Calculated properties

Formula, System, Theory, Remark, Result
amorphous InGaZnO4 of low density (5.53 g/cm³), "Zn atom (bonded to 4 O; 3.45 Å from the defect) at an O vacancy holding one H (charge +1; as H on metal; the missing O was bonded to 1 Ga and 2 Zn; nearest metals Ga at 1.7 Å, Zn at 1.8 Å, Zn at 2.4 Å, Zn at 3.3 Å and Zn at 3.4 Å)", HSE06 on r2SCAN geometries, such values missed their lab check; a learned potential made the glass, quadrupole coupling C_Q of ⁶⁷Zn 32.7 MHz
a-In-Zn-O (cation ratio In:Zn = 1:3), "Zn atom (bonded to 4 O; 3.89 Å from the defect) at an O vacancy holding two H (charge +2; as one H on metal and a hydroxyl; the missing O was bonded to 2 In and 2 Zn; nearest metals Zn at 1.8 Å, Zn at 2.3 Å, In at 2.5 Å, In at 2.6 Å and Zn at 2.8 Å)", HSE06 on r2SCAN geometries, such values missed their lab check; a learned potential made the glass, quadrupole coupling C_Q of ⁶⁷Zn 16.8 MHz
amorphous InGaZnO_x (In/Ga/Zn molar ratio 1/1/2), "Zn atom (bonded to 4 O and 1 H; to 4 O without the defect; 2.00 Å from the defect) at an O vacancy holding two H (charge 0; as two H on metals; the missing O was bonded to 3 In and 1 Zn; nearest metals In at 2.1 Å, Zn at 2.3 Å, In at 2.5 Å, In at 2.6 Å and Zn at 3.4 Å)", LAK on r2SCAN geometries, such values missed their lab check; a learned potential made the glass; includes a lasting rearrangement of the glass, quadrupole coupling C_Q of ⁶⁷Zn 25.2 MHz
amorphous InGaZnO_x (In/Ga/Zn molar ratio 3/1/2), "Zn atom (bonded to 4 O; 2.42 Å from the defect) at interstitial H (charge -1; as a hydroxyl; nearest metals Zn at 2.4 Å, Zn at 2.4 Å, Zn at 2.5 Å, In at 2.8 Å and In at 2.9 Å)", LAK on r2SCAN geometries, "such values missed their lab check; a learned potential made the glass; metals trap two of the electrons, and in HSE06 such forms are almost never as stable as charge +1", quadrupole coupling C_Q of ⁶⁷Zn 21.6 MHz
amorphous InGaZnO_x (In/Ga/Zn molar ratio 1/1/4), "Zn atom (bonded to 4 O; 3.24 Å from the defect) at an O vacancy (charge 0; the missing O was bonded to 1 In, 1 Ga and 1 Zn; nearest metals In at 1.9 Å, Zn at 2.0 Å, Ga at 2.0 Å, Zn at 3.2 Å and Zn at 3.3 Å)", LAK on r2SCAN geometries, such values missed their lab check; a learned potential made the glass; it may ionize in a larger cell, quadrupole coupling C_Q of ⁶⁷Zn 8.4 MHz
a-Ga-Zn-O (cation ratio Ga:Zn = 1:2), "Zn atom (bonded to 4 O; 3.46 Å from the defect) at an O vacancy (charge 0; the missing O was bonded to 1 Ga and 3 Zn; nearest metals Zn at 1.5 Å, Ga at 1.7 Å, Zn at 2.0 Å, Zn at 3.1 Å and Zn at 3.2 Å)", r2SCAN meta-GGA, such values missed their lab check; a learned potential made the glass, quadrupole coupling C_Q of ⁶⁷Zn 17.6 MHz; field-gradient asymmetry η 0.54
amorphous InGaZnO_x (In/Ga/Zn molar ratio 3/2/1), "Zn atom (neighbours O at 1.94, 1.99, 2.03 and 2.03 Å; nearest metal Ga at 3.02 Å; 2.9 Å from the defect) at an O vacancy (charge +2; the missing O was bonded to 3 In and 1 Ga; nearest metals Ga at 2.1 Å, In at 2.3 Å, In at 2.4 Å, In at 2.8 Å and Zn at 2.9 Å)", r2SCAN meta-GGA, such values missed their lab check; a learned potential made the glass; includes a lasting rearrangement of the glass, quadrupole coupling C_Q of ⁶⁷Zn 21.2 MHz; field-gradient asymmetry η 0.63
amorphous InGaZnO_x (In/Ga/Zn molar ratio 5/1/6), "Zn atom (bonded to 4 O; 2.37 Å from the defect) at an O vacancy (charge 0; the missing O was bonded to 1 In and 3 Zn; nearest metals In at 1.5 Å, Zn at 1.5 Å, Zn at 2.4 Å, Zn at 2.9 Å and In at 3.5 Å)", r2SCAN meta-GGA, such values missed their lab check; a learned potential made the glass; it may ionize in a larger cell, quadrupole coupling C_Q of ⁶⁷Zn 28.9 MHz; field-gradient asymmetry η 0.16
amorphous InGaZnO_x (In/Ga/Zn molar ratio 1/3/2), "Zn atom (bonded to 4 O at 1.90 to 2.17 Å), pristine structure from quench run 3", HSE06 on r2SCAN geometries, "such values missed their lab check; a learned potential made the glass; the sign means little, as η is near 1", quadrupole coupling C_Q of ⁶⁷Zn -24.2 MHz
amorphous In-Ga-Zn oxide (In:Ga:Zn = 1:3:6), "Zn atom (bonded to 3 O; to 4 O without the defect; 2.29 Å from the defect) at an O vacancy holding one H (charge -1; as H on metal; the missing O was bonded to 1 In, 1 Ga and 2 Zn; nearest metals Ga at 1.9 Å, Zn at 2.0 Å, Zn at 2.3 Å, In at 2.9 Å and Zn at 3.5 Å)", LAK on r2SCAN geometries, "such values missed their lab check; a learned potential made the glass; it may ionize in a larger cell; metals trap two of the electrons, and in HSE06 such forms are almost never as stable as charge +1", quadrupole coupling C_Q of ⁶⁷Zn 50.0 MHz
amorphous InGaZnO_x (In/Ga/Zn molar ratio 10/1/1), "Zn atom (bonded to 4 O; 3.20 Å from the defect) at an O vacancy holding one H (charge +1; as H on metal; the missing O was bonded to 3 In; nearest metals In at 2.1 Å, In at 2.3 Å, In at 2.4 Å, In at 2.9 Å and Zn at 3.2 Å)", HSE06 on r2SCAN geometries, such values missed their lab check; a learned potential made the glass, quadrupole coupling C_Q of ⁶⁷Zn 28.1 MHz
a-In-Zn-O (cation ratio In:Zn = 1:2), "Zn atom (bonded to 4 O; 2.79 Å from the defect) at interstitial H (charge -1; as H on metal; nearest metals Zn at 1.6 Å, In at 1.9 Å, Zn at 2.7 Å, Zn at 2.8 Å and Zn at 2.8 Å)", r2SCAN meta-GGA, such values missed their lab check; a learned potential made the glass; the structure isn't a minimum in HSE06; usually not the lowest form at this charge, quadrupole coupling C_Q of ⁶⁷Zn -18.0 MHz; field-gradient asymmetry η 0.83